First-principles data

neutral Zr atom interacting with a neutral Sn atom in vacuum, lowest electronic state found | scalar-relativistic r2SCAN | highest occupied orbital energy (0.7 Å apart): -4.29 eV | highest occupied orbital energy (0.8 Å apart): -4.23 eV | highest occupied orbital energy (0.9 Å apart): -4.26 eV | highest occupied orbital energy (1 Å apart): -4.26 eV | highest occupied orbital energy (1.1 Å apart): -4.24 eV | highest occupied orbital energy (1.2 Å apart): -4.24 eV
neutral Li atom interacting with a neutral Br atom in vacuum, lowest electronic state found | scalar-relativistic r2SCAN | highest occupied orbital energy (0.35 Å apart): -3.09 eV | highest occupied orbital energy (0.4 Å apart): -3.18 eV | highest occupied orbital energy (0.45 Å apart): -3.51 eV | highest occupied orbital energy (0.5 Å apart): -3.95 eV | highest occupied orbital energy (0.6 Å apart): -4.43 eV | highest occupied orbital energy (0.7 Å apart): -4.50 eV
neutral Ne atom interacting with a neutral Tl atom in vacuum, lowest electronic state found | scalar-relativistic r2SCAN | highest occupied orbital energy (0.6 Å apart): -4.39 eV | highest occupied orbital energy (0.7 Å apart): -4.03 eV | highest occupied orbital energy (0.8 Å apart): -3.63 eV | highest occupied orbital energy (0.9 Å apart): -3.51 eV | highest occupied orbital energy (1 Å apart): -4.16 eV | highest occupied orbital energy (1.1 Å apart): -3.81 eV
neutral Ar atom interacting with a neutral Cs atom in vacuum, lowest electronic state found | scalar-relativistic r2SCAN | highest occupied orbital energy (2 Å apart): -2.22 eV | highest occupied orbital energy (2.2 Å apart): -2.18 eV | highest occupied orbital energy (2.4 Å apart): -2.16 eV | highest occupied orbital energy (2.6 Å apart): -2.16 eV | highest occupied orbital energy (2.8 Å apart): -2.17 eV | highest occupied orbital energy (3 Å apart): -2.18 eV
neutral Mo atom interacting with a neutral W atom in vacuum, lowest electronic state found | scalar-relativistic r2SCAN | highest occupied orbital energy (1.4 Å apart): -3.80 eV | highest occupied orbital energy (1.5 Å apart): -3.97 eV | highest occupied orbital energy (1.6 Å apart): -4.20 eV | highest occupied orbital energy (1.8 Å apart): -4.61 eV | highest occupied orbital energy (2 Å apart): -4.28 eV
an isolated pair of neutral As and Au atoms, lowest electronic state found | scalar-relativistic r2SCAN | highest occupied orbital energy (0.8 Å apart): -6.08 eV | highest occupied orbital energy (0.9 Å apart): -6.03 eV | highest occupied orbital energy (1 Å apart): -5.18 eV | highest occupied orbital energy (1.1 Å apart): -5.55 eV | highest occupied orbital energy (1.2 Å apart): -5.62 eV | highest occupied orbital energy (1.3 Å apart): -5.46 eV
neutral P atom interacting with a neutral Ti atom in vacuum, lowest electronic state found | scalar-relativistic r2SCAN | highest occupied orbital energy (0.15 Å apart): -6.39 eV | highest occupied orbital energy (0.2 Å apart): -5.73 eV | highest occupied orbital energy (0.25 Å apart): -4.84 eV | highest occupied orbital energy (0.3 Å apart): -3.69 eV | highest occupied orbital energy (0.35 Å apart): -3.43 eV | highest occupied orbital energy (0.4 Å apart): -2.66 eV
neutral Sr atom interacting with a neutral Re atom in vacuum, lowest electronic state found | scalar-relativistic r2SCAN | highest occupied orbital energy (2.4 Å apart): -3.01 eV | highest occupied orbital energy (2.6 Å apart): -2.62 eV
neutral S atom interacting with a neutral Cl atom in vacuum, lowest electronic state found | scalar-relativistic r2SCAN | highest occupied orbital energy (1.6 Å apart): -4.92 eV | highest occupied orbital energy (1.8 Å apart): -5.54 eV
an isolated pair of neutral Cr and Zr atoms, lowest electronic state found | scalar-relativistic r2SCAN | highest occupied orbital energy (1.2 Å apart): -3.14 eV | highest occupied orbital energy (1.3 Å apart): -2.60 eV | highest occupied orbital energy (1.4 Å apart): -2.27 eV | highest occupied orbital energy (1.5 Å apart): -3.26 eV | highest occupied orbital energy (1.6 Å apart): -3.39 eV | highest occupied orbital energy (1.8 Å apart): -3.62 eV
neutral Cl atom interacting with a neutral As atom in vacuum, lowest electronic state found | scalar-relativistic r2SCAN | highest occupied orbital energy (0.2 Å apart): -3.97 eV | highest occupied orbital energy (0.25 Å apart): -4.36 eV | highest occupied orbital energy (0.3 Å apart): -4.15 eV | highest occupied orbital energy (0.35 Å apart): -5.31 eV | highest occupied orbital energy (0.4 Å apart): -3.66 eV | highest occupied orbital energy (0.45 Å apart): -2.88 eV
an isolated pair of neutral Cl and Rb atoms, lowest electronic state found | scalar-relativistic r2SCAN | highest occupied orbital energy (0.2 Å apart): -5.61 eV | highest occupied orbital energy (0.25 Å apart): -6.36 eV | highest occupied orbital energy (0.3 Å apart): -6.36 eV | highest occupied orbital energy (0.35 Å apart): -5.84 eV | highest occupied orbital energy (0.4 Å apart): -4.83 eV | highest occupied orbital energy (0.45 Å apart): -4.14 eV
neutral Cr atom interacting with a neutral Ta atom in vacuum, lowest electronic state found | scalar-relativistic r2SCAN | highest occupied orbital energy (0.7 Å apart): -2.34 eV | highest occupied orbital energy (0.8 Å apart): -2.83 eV | highest occupied orbital energy (0.9 Å apart): -2.98 eV | highest occupied orbital energy (1 Å apart): -3.01 eV | highest occupied orbital energy (1.1 Å apart): -3.06 eV | highest occupied orbital energy (1.2 Å apart): -3.16 eV
an isolated pair of neutral Cl and Mo atoms, lowest electronic state found | scalar-relativistic r2SCAN | highest occupied orbital energy (0.25 Å apart): -4.27 eV | highest occupied orbital energy (0.3 Å apart): -4.77 eV | highest occupied orbital energy (0.35 Å apart): -5.02 eV | highest occupied orbital energy (0.4 Å apart): -4.35 eV | highest occupied orbital energy (0.45 Å apart): -4.30 eV | highest occupied orbital energy (0.5 Å apart): -4.50 eV
neutral C atom interacting with a neutral Zn atom in vacuum, lowest electronic state found | scalar-relativistic r2SCAN | highest occupied orbital energy (0.4 Å apart): -7.50 eV | highest occupied orbital energy (0.45 Å apart): -6.20 eV | highest occupied orbital energy (0.5 Å apart): -6.01 eV | highest occupied orbital energy (0.6 Å apart): -5.85 eV | highest occupied orbital energy (0.7 Å apart): -5.73 eV | highest occupied orbital energy (0.8 Å apart): -5.43 eV
neutral Hf atom interacting with a neutral Bi atom in vacuum, lowest electronic state found | scalar-relativistic r2SCAN | highest occupied orbital energy (0.45 Å apart): -2.08 eV | highest occupied orbital energy (0.5 Å apart): -3.51 eV | highest occupied orbital energy (0.6 Å apart): -4.50 eV | highest occupied orbital energy (0.7 Å apart): -5.11 eV | highest occupied orbital energy (0.8 Å apart): -4.87 eV | highest occupied orbital energy (0.9 Å apart): -4.51 eV
neutral Ni atom interacting with a neutral Zr atom in vacuum, lowest electronic state found | scalar-relativistic r2SCAN | highest occupied orbital energy (0.25 Å apart): -4.59 eV | highest occupied orbital energy (0.3 Å apart): -5.42 eV | highest occupied orbital energy (0.35 Å apart): -6.43 eV | highest occupied orbital energy (0.4 Å apart): -6.12 eV | highest occupied orbital energy (0.45 Å apart): -4.49 eV | highest occupied orbital energy (0.5 Å apart): -3.27 eV
neutral H atom interacting with a neutral Ta atom in vacuum, lowest electronic state found | scalar-relativistic r2SCAN | highest occupied orbital energy (1.3 Å apart): -3.72 eV | highest occupied orbital energy (1.4 Å apart): -3.78 eV
neutral As atom interacting with a neutral Sn atom in vacuum, lowest electronic state found | scalar-relativistic r2SCAN | highest occupied orbital energy (0.7 Å apart): -2.36 eV | highest occupied orbital energy (0.8 Å apart): -2.13 eV | highest occupied orbital energy (0.9 Å apart): -2.36 eV | highest occupied orbital energy (1 Å apart): -2.79 eV | highest occupied orbital energy (1.1 Å apart): -3.28 eV | highest occupied orbital energy (1.2 Å apart): -3.75 eV
neutral Na atom interacting with a neutral Sb atom in vacuum, lowest electronic state found | scalar-relativistic r2SCAN | highest occupied orbital energy (1.1 Å apart): -4.94 eV | highest occupied orbital energy (1.2 Å apart): -4.77 eV | highest occupied orbital energy (1.3 Å apart): -4.64 eV | highest occupied orbital energy (1.4 Å apart): -4.54 eV | highest occupied orbital energy (1.5 Å apart): -4.45 eV | highest occupied orbital energy (1.6 Å apart): -4.38 eV
neutral Mg atom interacting with a neutral Tc atom in vacuum, lowest electronic state found | scalar-relativistic r2SCAN | highest occupied orbital energy (1.8 Å apart): -4.07 eV | highest occupied orbital energy (2 Å apart): -3.63 eV | highest occupied orbital energy (2.2 Å apart): -3.32 eV | highest occupied orbital energy (2.4 Å apart): -3.92 eV
neutral Co atom interacting with a neutral Pb atom in vacuum, lowest electronic state found | scalar-relativistic r2SCAN | highest occupied orbital energy (0.8 Å apart): -5.20 eV | highest occupied orbital energy (0.9 Å apart): -5.48 eV | highest occupied orbital energy (1 Å apart): -5.19 eV | highest occupied orbital energy (1.1 Å apart): -5.55 eV | highest occupied orbital energy (1.2 Å apart): -5.15 eV | highest occupied orbital energy (1.3 Å apart): -4.02 eV
an isolated pair of neutral Ar and Hf atoms, lowest electronic state found | scalar-relativistic r2SCAN | highest occupied orbital energy (0.3 Å apart): -3.49 eV | highest occupied orbital energy (0.35 Å apart): -3.50 eV | highest occupied orbital energy (0.4 Å apart): -3.19 eV | highest occupied orbital energy (0.45 Å apart): -3.93 eV | highest occupied orbital energy (0.5 Å apart): -3.89 eV | highest occupied orbital energy (0.6 Å apart): -3.90 eV
neutral Be atom interacting with a neutral Os atom in vacuum, lowest electronic state found | scalar-relativistic r2SCAN | highest occupied orbital energy (0.45 Å apart): -5.26 eV | highest occupied orbital energy (0.5 Å apart): -4.87 eV | highest occupied orbital energy (0.6 Å apart): -4.40 eV | highest occupied orbital energy (0.7 Å apart): -4.17 eV | highest occupied orbital energy (0.8 Å apart): -4.04 eV | highest occupied orbital energy (0.9 Å apart): -3.96 eV
neutral Ne atom interacting with a neutral Co atom in vacuum, lowest electronic state found | scalar-relativistic r2SCAN | highest occupied orbital energy (0.45 Å apart): -6.11 eV | highest occupied orbital energy (0.5 Å apart): -6.30 eV | highest occupied orbital energy (0.6 Å apart): -5.97 eV | highest occupied orbital energy (0.7 Å apart): -5.12 eV | highest occupied orbital energy (0.8 Å apart): -5.01 eV | highest occupied orbital energy (0.9 Å apart): -4.27 eV
neutral He atom interacting with a neutral Br atom in vacuum, lowest electronic state found | scalar-relativistic r2SCAN | highest occupied orbital energy (0.3 Å apart): -2.39 eV | highest occupied orbital energy (0.35 Å apart): -2.40 eV | highest occupied orbital energy (0.4 Å apart): -2.42 eV | highest occupied orbital energy (0.45 Å apart): -2.49 eV | highest occupied orbital energy (0.5 Å apart): -2.59 eV | highest occupied orbital energy (0.6 Å apart): -2.76 eV
neutral Al atom interacting with a neutral Ti atom in vacuum, lowest electronic state found | scalar-relativistic r2SCAN | highest occupied orbital energy (0.45 Å apart): -3.05 eV | highest occupied orbital energy (0.5 Å apart): -3.41 eV | highest occupied orbital energy (0.6 Å apart): -3.78 eV | highest occupied orbital energy (0.7 Å apart): -3.84 eV | highest occupied orbital energy (0.8 Å apart): -4.03 eV | highest occupied orbital energy (0.9 Å apart): -3.48 eV
neutral Be atom interacting with a neutral Cr atom in vacuum, lowest electronic state found | scalar-relativistic r2SCAN | highest occupied orbital energy (0.3 Å apart): -4.97 eV | highest occupied orbital energy (0.35 Å apart): -4.89 eV | highest occupied orbital energy (0.4 Å apart): -4.51 eV | highest occupied orbital energy (0.45 Å apart): -3.79 eV | highest occupied orbital energy (0.5 Å apart): -3.29 eV | highest occupied orbital energy (0.6 Å apart): -2.85 eV
neutral Ca atom interacting with a neutral Ti atom in vacuum, lowest electronic state found | scalar-relativistic r2SCAN | highest occupied orbital energy (1.8 Å apart): -3.00 eV | highest occupied orbital energy (2 Å apart): -3.23 eV | highest occupied orbital energy (2.2 Å apart): -3.24 eV | highest occupied orbital energy (2.4 Å apart): -3.08 eV
neutral Ti atom interacting with a neutral Re atom in vacuum, lowest electronic state found | scalar-relativistic r2SCAN | highest occupied orbital energy (0.7 Å apart): -2.40 eV | highest occupied orbital energy (0.8 Å apart): -2.96 eV | highest occupied orbital energy (0.9 Å apart): -3.10 eV | highest occupied orbital energy (1 Å apart): -3.10 eV | highest occupied orbital energy (1.1 Å apart): -3.09 eV | highest occupied orbital energy (1.2 Å apart): -3.13 eV
neutral P atom interacting with a neutral Zn atom in vacuum, lowest electronic state found | scalar-relativistic r2SCAN | highest occupied orbital energy (1.1 Å apart): -6.45 eV | highest occupied orbital energy (1.2 Å apart): -6.18 eV | highest occupied orbital energy (1.3 Å apart): -5.94 eV | highest occupied orbital energy (1.4 Å apart): -5.72 eV | highest occupied orbital energy (1.5 Å apart): -5.53 eV | highest occupied orbital energy (1.6 Å apart): -5.35 eV
an isolated pair of neutral N and Ag atoms, lowest electronic state found | scalar-relativistic r2SCAN | highest occupied orbital energy (1.6 Å apart): -5.62 eV | highest occupied orbital energy (1.8 Å apart): -5.57 eV | highest occupied orbital energy (2 Å apart): -5.50 eV